DFT results

r²SCAN+SOC run on Ca2Au intermetallic (Cmce), +1% axial strain in the [100] direction finished: volume = 34 Å³ per atom
rev-vdW-DF2 run on potassium rubidium silver antimonide KRb2Ag3Sb2 (R-3m) finished: volume = 33 Å³ per atom